## Sc5Pt [C2/m]
r2SCAN meta-GGA results
nearest neighbours (Sc–Pt): 2.74 Å
nearest neighbours (Sc–Sc): 3.06 Å

## CsNaTcF6 [P-31c]
r2SCAN meta-GGA results
other spins edge below the valence band top: 2.74 eV
other spins edge above the conduction band bottom: 1.36 eV